Calculated properties

interstitially incorporated O close to where the SiO₂ film meets the 4H-SiC(112̄0) substrate, 7.4 Å into 4H-SiC from interface 2, bonded to 1 C + 1 Si at charge 0 and to 4 Si at charge -2
functional: TASK
remark: one site in one model; a metastable level in HSE06; the same calculation in HSE06 missed its lab check
-1/-2 trap level above the valence band edge of 4H-SiC: 1.08 eV